As measured, the (001) surface of MgO (Fm-3m) has a surface energy of 1.2 J/m² ((001) face, extrapolated to 0 K).
Q: What does PBE+D3(BJ) give for the (001) surface of MgO (space group Fm-3m) (12.7 Å film) (remark: doubtful: it includes the strain energy of another functional's geometry)?
A: The surface formation energy is 1.38 J/m2.

Task: estimate the GW (G0W0@PBEsol) result for tetragonal ordered NaBr0.5Cl0.5 (space group P4/mmm).
Answer: theoretical band-gap energy 7.10 eV

Q: What does PBEsol give for silver on the platinum site in cubic Mo6PtAl (space group Pm-3) (1 of 4 replaced)?
A: The unit-cell parameter a is 4.946 Å, the average bond length at the dopant site (12 nearest neighbors) is 2.788 Å and the volume change per atom is 0.263 %.

Q: What does PBE+D3(BJ) give for a sheet of BiSbTe3 (space group R3m) (2 layers)?
A: The energy of cleavage is 0.47 J/m2.